First-principles data

* clean Co(0001) surface, surface Co atom (bonded to 9 Co, and to Hf of the adsorbate; 0.2 Å below the adsorbate-free surface's top heavy atom) beside intact adsorbed HfCl4, at a coverage of 1.19/nm²: r2SCAN ΔSCF on r2SCAN+rVV10 geometries (remark: its lab check passed, but had no case like this; its calibration, in a metal, may not carry over; about the mean of a spin-split line) core-level Co 2p3/2 binding energy (from the Fermi level, calibrated to one measured line) 778.50 eV
* clean Si-Co-Si trilayer-terminated CoSi₂(111), surface Co atom (bonded to 7 Si, and to Al of the adsorbate; 0.6 Å below the adsorbate-free surface's top heavy atom; one of 3 alike) beside reacted AlEt3 (split into C2H5Al (on Co and Si) and 2 × C2H5 (on Si)), at a coverage of 0.91/nm²: RPBE ΔSCF on r2SCAN+rVV10 geometries (remark: its lab check passed, but had no case like this; its calibration, in a metal, may not carry over; other products may be lower) core-level Co 2p3/2 binding energy (from the Fermi level, calibrated to one measured line) 778.28 eV